First-principles data

With DFT-PBEsol, we obtain for diffusion of Cl along the fcc Cu Σ5 (210)[001] symmetric tilt GB (remark: the same calculation in r2SCAN missed its lab check) an E$_{m}$ of the Cl–vacancy complex on Cu sites, ∥ [001] of 0.99 eV, an E$_{m}$ of the Cl–vacancy complex on Cu sites, ∥ [1$\bar{2}$0] of 1.39 eV and a chlorine interstitial or interstitialcy migration barrier in the [001] direction of 0.61 eV.

Calculations on an Y–Y defect pair (Y$_{Zr}$–Y$_{Zr}$) in baddeleyite (ZrO$_{2}$) (charge -1, spin 1/2, about C1 symmetry, nucleus: O with 2 Zr at 2.00 to 2.14 Å and 1 Y at 2.18 Å, 2.87 Å from the atom with the most spin) with DFT-HSE06 (remark: this charge is never the stable one) yield a ¹⁷O isotropic hyperfine coupling constant of -6.93 MHz, a uniaxial hyperfine constant b of the oxygen-17 nucleus (A∥ = a + 2b) of -5.78 MHz, a ¹⁷O quadrupolar coupling constant C$_{Q}$ of -1.10 MHz, a quadrupole asymmetry parameter of 0.28, a ∫(ρ↑ − ρ↓) dV over the atom's Voronoi cell of 0.032 electrons and a PAW-sphere s spin population of the atom of 0.001 electrons.

With rev-vdW-DF2, we obtain for CH$_{3}$ adsorbed on the Al-terminated RuAl(100) surface pre-covered by 5.6 Cl nm⁻² (simulation cell of 1.07 nm² in the surface plane) (remark: the search may have missed a lower arrangement of the layer) a d(C_ads–Al_surf), shortest of 1.99 angstrom and a r(C–H) within the adsorbate of 1.10 angstrom.

With PBE0-D3(BJ)//ωB97X-D3(BJ), we obtain for the metathesis reaction MoOF$_{4}$ + Al(C$_{2}$H$_{5}$)$_{3}$ → MoO(C$_{2}$H$_{5}$)F$_{3}$ + Al(C$_{2}$H$_{5}$)$_{2}$F in the gas phase (remark: not checked against measurements) a 298 K enthalpy of the transition structure for elementary step 2 of 2 on the singlet PES relative to infinitely separated reactants of -59.0 kJ/mol.

With r²SCAN ΔSCF on r²SCAN+rVV10 geometries, we obtain for a surface Ti atom (bonded to H and 5 N; level with the adsorbate-free surface's top heavy atom) beside the adsorbed product of the step H2O → OH* + H* (H2O dissociates at a bond to H) on TiN(100) (clean surface) (at a coverage of 0.86/nm²) (remark: its lab check passed, but had no case like this; its calibration, in a metal, may not carry over; the product may have lower forms) a binding energy of the Ti 2p3/2 photoemission line (zero at the Fermi level, calibrated using one measured line) of 454.98 eV.

With harmonic transition-state theory on optB88-vdW//rev-vdW-DF2, we obtain for the dissociation of adsorbed HCOOH into adsorbed CHOH and O on CO-precovered Mo(110) (10.7 CO per nm²) (simulation cell of 1.12 nm² in the surface plane) (remark: the same calculation in rev-vdW-DF2 missed its lab check on clean surfaces' barriers) a log10 of the forward rate constant in s⁻¹ at 200 °C of 4.7, a log10 of the forward rate constant in s⁻¹ at 300 °C of 6.1, a log10 of the forward rate constant in s⁻¹ at 400 °C of 7.1 and a lg(k$_{rev}$/s⁻¹) at 300 °C, site-normalised, unit coverages of 1.9.

Calculations on a Si–vacancy defect pair (Si$_{B}$–V$_{B}$) in BN (space group F$\bar{4}$3m) (charge -2, atom: Si with 4 N at 1.61 to 1.74 Å, part of the defect) with DFT-r2SCAN yield a Si Bader charge q (ground state) of 3.07 e.

Calculations on an O atom (of a hydroxyl; neighbours In at 2.14 Å (which has 5 O), In at 2.27 Å (6 O), In at 2.42 Å (6 O); H at 1.015 Å; 1.02 Å from the defect) at interstitial H (charge +1; as a hydroxyl; nearest metals In at 2.5 Å, In at 2.6 Å, In at 2.7 Å, In at 2.8 Å and In at 2.9 Å) in glassy In$_{2}$O$_{3}$ (spectrum broadened by 1 eV, photon energies calibrated using the experimental ZnO peak) with r²SCAN with half a core hole (remark: such values missed their lab check; a learned potential made the glass) yield a photon energy at which the O K-edge absorption cross section first reaches 0.25 Mb of 533.10 eV, an E$_{centroid}$ (O K-edge XAS, 528–548 eV) of 539.58 eV, a photon energy of the 1st of 2 absorption maxima at the oxygen K edge of 535.1 eV and an energy of the 2nd of 2 maxima in the oxygen K-edge X-ray absorption spectrum of 540.0 eV.

Calculations on the band of the bend of NH bonded to two Si (2 modes per cell) at the reacting site before the step Ru(chd)(CO)3 → Ru(chd)(CO)2* + CO (chd = 1,3-cyclohexadiene) on β-Si$_{3}$N$_{4}$(0001) covered with NH$_{2}$ (6.0 nm⁻²) and NH (6.0 nm⁻²) (lateral cell size 1.5 nm²) with rev-vdW-DF2 (remark: not checked against measurements) yield an out-of-plane IR intensity per cell of 22 km/mol.

With LAK with a full core hole on r²SCAN geometries, we obtain for an O atom (neighbours Ga at 1.96 Å (which has 4 O), In at 2.22 Å (5 O), In at 2.27 Å (5 O), In at 2.30 Å (6 O); 2.42 Å from the defect) at an O vacancy (charge +2; the missing O was bonded to 4 In; nearest metals In at 2.2 Å, In at 2.4 Å, In at 2.6 Å, Ga at 2.7 Å and In at 2.8 Å) in amorphous oxide with a metal composition of In:Ga:Zn = 2:3:1 (spectrum broadened by 1 eV, photon energies calibrated using the experimental ZnO peak) (remark: such values missed their lab check; a learned potential made the glass) a photon energy at which the O K-edge absorption cross section first reaches 0.25 Mb of 531.88 eV, an E$_{centroid}$ (O K-edge XAS, 528–548 eV) of 538.29 eV, a photon energy of the 1st of 4 absorption maxima at the oxygen K edge of 533.2 eV, an energy of the 2nd of 4 maxima in the oxygen K-edge X-ray absorption spectrum of 537.0 eV, an O K-edge absorption peak energy (3rd of 4 peaks) of 543.7 eV and an O K-edge XAS peak position (4th of 4 peaks) of 547.0 eV.

With RPBE//r²SCAN+rVV10, we obtain for the reaction Hf* + F* + HNMe2(g) → Hf(NMe2)* + HF(g) at the added Hf atom (originally bonded to 6 F) on HfF4(100) with one added HfF4 unit (1.52 nm² cell) (remark: not checked against measurements) a reaction energy ΔE for taking up the ligand of 1.11 eV.

Calculations on an In–S defect pair (In$_{Hf}$–S$_{O}$) in monoclinic HfO$_{2}$ (space group P2$_{1}$/c) (charge +1, on the O site with 3 Hf at 2.04 to 2.14 Å, atom: In with 6 O at 2.05 to 2.47 Å and 1 S at 2.42 Å, part of the defect) with HSE06 ΔSCF on r²SCAN geometries (remark: such values missed their lab check, which had only other elements) yield an In 3d binding energy minus that of indium substituting for hafnium in charge state -1 of 0.82 eV.

Calculations on a short-circuited metal-insulator-metal stack (metal: Pt(111), insulator: wurtzite AlN(0001)) (8 cation planes thick, fcc Pt strained to fit the film, abrupt single-domain model, with 1 N added for each outermost cation at its top interface) with PBEsol on r²SCAN+rVV10 geometries (remark: not checked against measurements; an electrode reconstructed; such voltages were far off in lab checks, mostly with the wrong sign) yield a built-in potential V$_{bi}$ (n-type Schottky barrier at the top electrode minus that at the bottom, at D = 0) of -0.29 V.

Calculations on the bimolecular oxidative-addition reaction between Pt(CH$_{3}$)$_{2}$(CO)$_{2}$(g) and H$_{2}$O(g) producing PtH(CH$_{3}$)$_{2}$(OH)(CO)$_{2}$(g) with ωB97X-D3(BJ) (remark: the path may end in a higher isomer of the product) yield a q(Pt) (Hirshfeld, product) of 0.45 e.

With DFT-PBEsol, we obtain for the band of the O-H stretch of weakly hydrogen-bonded OH bonded to two Al (the lower in wavenumber of 2 such; one mode per cell) at the reacting site before the step O-SiMe3* + Al2Me6 → O-Al2Me5* + SiMe4 (earlier: SiMe3(NMe2) binds at O-H and loses NMe2 as HNMe2) on α-Al$_{2}$O$_{3}$(0001) (hydroxylated, bridging OH: 15.3 nm⁻²) (lateral cell size 1.4 nm²) (remark: not checked against measurements; rough, from few k-points) an infrared band strength per cell, summed over the two in-plane axes of 47 km/mol.

Calculations on the aqueous cleavage of the Cd-Se bond of Cd(OH)(H2O)2-SeH (a cluster model of CdSe) by HBr (3 further explicit waters, etchant at 1 mol/L, its parts already together, a path on which the metal first binds the new group) with ωB97M-V/SMD//B3LYP-D4 (remark: this method missed its lab check; the metal has fewer neighbors than in many solids, so may react far more easily than its film; the metal may hold too few waters; ωB97M-V's barriers on metals are below measured ones) yield a Gibbs free energy of activation ΔG‡ at 25 °C for the greatest climb from the reactants or any previously reached minimum of 48.5 kJ/mol and a log10(k$_{Eyring}$/s⁻¹) per bond at 25 °C with 1 mol/L pre-associated etchant of 4.3.

With dielectric-dependent range-separated hybrid r²SCAN, we obtain for Si_W–V_Se complex in free-standing monolayer 2H-WSe$_{2}$ (remark: such values missed their lab check) a (-2/-1) double acceptor level above the valence band of 2.75 eV, a (-2/-1) double acceptor level below the conduction band of -0.17 eV and an ε(-1/-2) vs. vacuum of -3.02 eV.

With r²SCAN+rVV10, we obtain for a ferroelectric Pca2_1 Hf$_{0.5}$Zr$_{0.5}$O$_{2}$(001) film sandwiched between Mo(110) electrodes under short-circuit conditions (8 cation planes thick, ordered alloy, bcc Mo strained to fit the film, abrupt single-domain model, polarization counted from cubic fluorite, with Sc in place of all the outermost cations and 1/2 O removed for each outermost cation at its top interface, polarized away from the top interface, planes counted from the interface that the polarization points away from) (remark: not checked against measurements) an average cation Bader charge in cation layer 1 of 2.00 e, an average cation Bader charge in cation layer 2 of 2.66 e, an average cation Bader charge in cation layer 3 of 2.67 e, an average cation Bader charge in cation layer 4 of 2.67 e, an average cation Bader charge in cation layer 5 of 2.67 e and an average cation Bader charge in cation layer 6 of 2.67 e.

Calculations on the bimolecular gas-phase insertion step SiF$_{2}$ + SiH(CH$_{3}$)$_{3}$ → CH$_{3}$SiH(CH$_{3}$)SiF$_{2}$CH$_{3}$ with PBE0-D3(BJ)//ωB97X-D3(BJ) (remark: the same calculation in ωB97M-V missed its lab check on activation energies) yield an enthalpy of the singlet transition state relative to the separated reactants at 298 K of 104.5 kJ/mol.

Calculations on Li on Al's site in wurtzite AlN (space group P63mc) (charge 0, spin 1, about Cs symmetry, nucleus: N with 3 Al at 1.83 to 1.86 Å and 1 Li at 1.90 Å, 3.32 Å from the atom with the most spin, mean of 2 alike) with DFT-HSE06 yield a nitrogen-14 hyperfine interaction tensor eigenvalue closest to zero of 0.43 MHz, a principal component of A(¹⁴N) with the second-largest magnitude of 1.16 MHz, a ¹⁴N hyperfine A-tensor eigenvalue with the largest absolute value of 6.59 MHz and a core polarisation term of the ¹⁴N isotropic HFCC of -2.17 MHz.

Calculations on wurtzite GaN with Ca on 16.7% of the cation sites and Zr on 16.7% of the cation sites ((0001) film at +2% biaxial strain, one quasi-random Ga32Ca8Zr8N48 cell) with DFT-r2SCAN (remark: the same calculation in HSE06 missed its lab check) yield a computed band gap (counting any defect levels) of 1.62 eV.

With DFT-PBEsol, we obtain for the band of the Ge-O stretch of O bonded to Ge and Mo (one mode per cell) at the reacting site before the step MoO2Cl* → MoO2* + Cl* (earlier: MoO2Cl2 dissociates at its bond to Cl) on pristine Ge(100) in the p(2×2) asymmetric-dimer structure (lateral cell size 1.3 nm²) (remark: not checked against measurements; rough, from few k-points) an infrared band strength per cell, summed over the two in-plane axes of 310 km/mol.

Calculations on an Al–Sc defect pair (Al$_{Hf}$–Sc$_{Hf}$) in ordered Hf$_{0.5}$Zr$_{0.5}$O$_{2}$ (space group Pc) (polar orthorhombic phase, Hf and Zr in alternate (001) planes, charge -1, spin 1/2, about C1 symmetry, nucleus: Zr with 7 O at 2.02 to 2.33 Å, 2.33 Å from the atom with the most spin) with PBEsol on HSE06 geometries (remark: this charge is never the stable one; the isotropic part is numerically unsure by about 3 MHz; the isotropic part lacks core polarization) yield a ⁹¹Zr isotropic hyperfine coupling constant of 3.33 MHz.

Calculations on a Ga atom (neighbours O at 1.88, 1.95, 1.99, 2.01 and 2.04 Å; nearest metal Ga at 2.96 Å; 1.82 Å from the defect) at an O vacancy (charge +1; the missing O was bonded to 3 Ga; nearest metals Ga at 1.8 Å, Ga at 1.9 Å, Ga at 2.2 Å, Zn at 2.8 Å and Ga at 3.5 Å) in amorphous oxide with a metal composition of In:Ga:Zn = 1:2:1 with LAK on r²SCAN geometries (remark: a learned potential made the glass; this form is never the stable one in HSE06) yield an integrated s spin density within the atom's PAW sphere of 0.003 electrons, a p-orbital spin population in the atom's PAW sphere of 0.010 electrons and a spin-up minus spin-down d occupation in the atom's PAW sphere of 0.011 electrons.

Calculations on Sc on Si's site in Si2N2O (space group Cmc21) (charge 0, spin 1/2, about C1 symmetry, nucleus: N with 2 Si at 1.66 to 1.68 Å and 1 Sc at 1.99 Å, 3.04 Å from the atom with the most spin) with DD-PBE0 on HSE06 geometries yield a ¹⁴N isotropic hyperfine coupling constant of 4.16 MHz, a ¹⁴N anisotropic hyperfine constant b (A∥ = a + 2b) of 1.59 MHz, a ¹⁴N NQCC of 1.39 MHz and a ∫(ρ↑ − ρ↓) dV over the atom's Voronoi cell of 0.029 electrons.

Calculations on a neutral Se atom on As's site in clean GaAs(111)A-2×2 (1.66 nm² cell) with r²SCAN+rVV10 (remark: this method missed its lab check; may include the trapping of the dopant's carrier) yield a sixth-to-second-layer segregation energy for the threefold site, negative if favorable of -0.59 eV and a segregation energy to the 4th atomic layer from the 6th (negative = energetically favored) of -0.12 eV.

Calculations on one Re atom on free-standing monolayer h-BN with a four-atom hole (one N and its three neighbours) whose 6 rim atoms each carry one H (at the transition state for passing through) with r²SCAN+rVV10 yield an E$_{def}$ of the sheet of 1.93 eV.

Calculations on the rupture of the Si–Si bond in SiH$_{2}$F-SiH$_{3}$ (a cluster representing silicon) on acid hydrolysis with H$_{3}$O⁺ in aqueous medium (3 additional explicit water molecules, 1 M etchant, associative mechanism) with ωB97M-V/C-PCM//B3LYP-D4 (remark: this method missed its lab check; probably too high, as the hydronium must stay beside the bond) yield a Gibbs free energy of association of the separated reactants into the reactant complex at 25 °C of 42.8 kJ/mol, a ΔG(INT) vs. separated reactants (adduct, 25 °C) of 60.6 kJ/mol, a relative Gibbs energy of TS2 at 25 °C (Si-Si bond cleavage and 2 H transfers, separated reactants = 0) of 176.9 kJ/mol and a free energy of the product complex with respect to the isolated reactants at 25 °C of -56.6 kJ/mol.

With ωB97X-D3(BJ) (ωB97X-V for some structures), we obtain for the gas-phase reaction Ru(C6H6) + Si(OH)4 → RuH(OSi(OH)3)(C6H6) (second reactant: a molecular model of a silanol, in a model with no Si-H; surface modeled: silica) (remark: the new group bends back onto the metal, which a surface may not allow) a reaction zero-point energy change ΔE$_{ZPE}$ of 7.0 kJ/mol.

Calculations on the reaction Si2H6* → 2 SiH3* on Si-terminated tetragonal MoSi2(112) precovered with 19.4 Mo per nm² (1.24 nm² cell) with optB88-vdW//rev-vdW-DF2 (remark: the same calculation in rev-vdW-DF2 missed its lab check on clean surfaces' barriers; the surface itself rearranges; an adsorbed state may be short-lived; the layer rearranges into a lower form than its reference; the path may rise further; only an estimate, as no saddle converged; further bonds break past the saddle) yield an activation barrier for the back reaction starting from separately adsorbed products of 1.65 eV.

With r²SCAN+rVV10, we obtain for a Hf atom (bonded to 4 I, and to Co and 3 Si of the surface) of intact adsorbed HfI4 on adsorbate-free CoSi$_{2}$(111) cut to expose an intact Si-Co-Si sandwich layer (at a coverage of 0.91/nm²) (remark: at best metastable, as a reacted form is lower) a shortest Hf–I bond length of 2.70 angstrom, a longest Hf-I bond distance of 3.11 angstrom, a Hf–Co bond length to the surface of 2.54 angstrom, a closest Hf–Si contact distance to the surface of 2.97 angstrom, a longest Hf–Si bond length to the surface of 3.10 angstrom and a vertical distance above the highest heavy atom of the adsorbate-free surface of 2.1 angstrom.

Calculations on the reaction SiCl2* → SiCl* + Cl* (decomposition of an adsorbed fragment; the group's Cl moves to a surface Si atom that is bonded to its site) bridging neighbouring atoms of two dimers in one row (Si and Si) on otherwise clean Si(001)-2×1 (2.36 nm² cell) with transition-state theory on r²SCAN+rVV10 (remark: this method missed its lab check on barriers; a state with two lone dangling bonds may have a lower, spin-polarized form) yield a base-10 logarithm of the barrier-crossing rate constant in s⁻¹ at 400 °C of 8.2, a base-10 logarithm of the barrier-crossing rate constant in s⁻¹ at 600 °C of 9.2, a base-10 logarithm of the barrier-crossing rate constant in s⁻¹ at 800 °C of 9.8 and a base-10 logarithm of the barrier-crossing rate constant in s⁻¹ at 1000 °C of 10.3.